Simulation summary

Ag1 Mo6 Se6 (space group C2/m) was studied in r2SCAN+rVV10, where its ΔEf equals -0.45 eV atom⁻¹. Al6 Au1 La2 Pt1 (space group P4mm) was studied in r2SCAN, where its ΔEf equals -0.82 eV atom⁻¹. Co3 Ir3 Nb2 (space group P6̄m2) was studied in r2SCAN, where its ΔEf equals -0.38 eV atom⁻¹. Within r2SCAN, Fe2 In1 Pt8 (space group C2/m) is found to have a ΔEf of -0.30 eV atom⁻¹. Ge4 La3 Pt4 (space group Immm) was studied in r2SCAN, where its ΔEf equals -1.10 eV atom⁻¹. Within r2SCAN, La9In2Sn (space group P4/mmm) is found to have a ΔEf of -0.44 eV atom⁻¹. KAgAl2Cl8 (space group R-3) was studied in r2SCAN+rVV10, where its ΔEf equals -1.77 eV atom⁻¹. Eu1 Ir1 Os1 Si2 (space group I4̄m2) was studied in r2SCAN, where its ΔEf equals -0.87 eV atom⁻¹. Within r2SCAN, As12 Ba1 Co4 (space group Im3̄) is found to have a ΔEf of -0.35 eV atom⁻¹. Within r2SCAN+rVV10, Cl6 In2 K1 Pu1 (space group R3) is found to have a ΔEf of -1.82 eV atom⁻¹. Co1 Sc3 (space group Immm) was studied in r2SCAN, where its ΔEf equals -0.11 eV atom⁻¹. Within r2SCAN, La5 Ni2 Si1 (space group I4/mcm) is found to have a ΔEf of -0.35 eV atom⁻¹. Y3BBi (space group Pm-3m) was studied in r2SCAN+rVV10, where its ΔEf equals -0.60 eV atom⁻¹. Cl15 Co1 Hf6 (space group Im3̄m) was studied in r2SCAN, where its ΔEf equals -1.94 eV atom⁻¹. Cu4Au4Ge (space group I4/mmm) was studied in r2SCAN, where its ΔEf equals 0.06 eV atom⁻¹. Ba1 Ge1 O5 Ru1 (space group C2/c) was studied in r2SCAN, where its ΔEf equals -1.96 eV atom⁻¹.